Calculated properties

Calculations on a substitutional antimony impurity at the aluminum site (Sb_Al) in Al2 Mg1 O4 in No. 63 (1/12 substitution) with r²SCAN yield a computed widest gap in the density of states around EF of 3.121 eV and a computed HOMO-LUMO gap of 3.121 eV.

With vdW-DF-cx, we obtain for Pt5 Sc1 in No. 191 a density of states N(E) averaged over approximately EF ± 0.4 eV of 0.720 states/eV per atom.

With PBEsol, we obtain for the (010) Cu2 Ge1 S2 Se1 surface in No. 44 (film thickness 16.8 Å) a specific surface energy of 0.43 J/m².

With SevenNet-l3i5 (machine-learned potential), we obtain for the (101̄0) Ba1 O1 surface in No. 194 (film thickness 15.6 Å) a specific surface energy of 0.42 J/m².

With r²SCAN, we obtain for a substitutional zirconium impurity at the copper site (Zr_Cu) in delafossite CuInO₂ in No. 166 (1/13 substitution) a ΔE_sub of -0.72 eV.

With HSE12s, we obtain for Al4 Co2 Ir1 in No. 166 a computed band gap Eg of 0.00 eV.

Calculations on La substituting for Hf (4-fold site) in Hf3Ge2 in P4/mbm (1 in 18) with HSE06 yield a ΔE_sub of 2.20 eV.

Calculations on a substitutional bismuth impurity at the titanium site (Bi_Ti) (site 3 of 4) in C1 N7 Nb3 Ti5 in No. 8 (1/10 substitution) with v2-sregTM yield a density of states N(E) averaged over approximately EF ± 0.4 eV of 0.387 states/eV per atom.

With WC, we obtain for the (001) Ca4 Sr3 surface in No. 139 (film thickness 15.1 Å) a specific surface energy of 0.63 J/m².

Calculations on a neutral vacancy on the aluminum sublattice (V_Al) in Al1 La1 Zn1 in No. 12 (supercell of 24 atoms) with r²SCAN+SOC yield a density of states N(E) averaged over approximately EF ± 0.4 eV of 0.578 states/eV per atom.

Calculations on the (110) Ag1 Au1 Ta1 surface in No. 129 (film thickness 6.0 Å) with HISS yield a density of states N(E) averaged over approximately EF ± 0.2 eV of 0.312 states/eV per atom.

Calculations on CaRu2BSnSi in P4mm with HSE06 yield a density of states N(E) averaged over approximately EF ± 0.4 eV of 0.182 states/eV per atom and an alloy formation enthalpy from the P4/mmm parent compounds CaRu₂BSi₂ and CaRu₂BSn₂ of -36.70 meV per atom.

Calculations on the (100) surface of Ta2InSe2S2 in Imm2 (5.1 Å film) with r²SCAN+SOC yield a density of states N(E) averaged over approximately EF ± 0.2 eV of 0.304 states/eV per atom.

Calculations on Co2 Fe1 Ge2 in No. 51 with MACE-MPA-0 (machine-learned potential) yield an incompressibility of 166 GPa.

With PBEsol, we obtain for a neutral rubidium self-interstitial (Rbᵢ) in Ca1 Rb2 S4 Zn2 in No. 12 (36 atoms per supercell, pure elements as reference) (remark: doubtful) an E_f of 2.21 eV.

With rVV10, we obtain for a neutral vacancy on the selenium sublattice (V_Se) (site 1 of 5) in S5 Se5 Sn3 Zr2 in No. 156 (45 atoms per supercell, pure elements as reference) an E_f of 0.96 eV.

With r²SCAN, we obtain for the (110) surface of CoAu5 in P4/mmm (8.1 Å film) an electron work function of 4.97 eV.

With WC, we obtain for the (110) Sc4 Y1 surface in No. 87 (film thickness 15.5 Å) a density of states N(E) averaged over approximately EF ± 0.2 eV of 2.026 states/eV per atom.

With PBEsol, we obtain for Zr2Pd9Ga in P4/mmm a density of states N(E) averaged over approximately EF ± 0.4 eV of 0.386 states/eV per atom.

With PBEsol, we obtain for Al2 Mo4 Ta1 W1 in No. 166 a frequency of the lowest Γ-point optical mode (negative values denote imaginary frequencies) of 93.07 cm^-1.

With r²SCAN, we obtain for a neutral vacancy on the ruthenium sublattice (V_Ru) in Pt6 Rh2 Ru1 in No. 12 (36 atoms per supercell, pure elements as reference) an E_f of 0.44 eV.

Calculations on the (112̄0) Ru4 Ti3 W1 surface in No. 166 (film thickness 10.8 Å) with HSE12s (remark: doubtful: it includes the strain energy of another functional's geometry) yield a specific surface energy of 2.56 J/m².

Calculations on Ag1 Ga1 Hg2 S4 in No. 121 with HSE06 yield a computed band gap Eg of 1.22 eV.

With r²SCAN+D3(BJ)-ATM, we obtain for the (100) surface of In4GaP2As3 in C2 (18.7 Å film) a computed band gap Eg of 1.15 eV.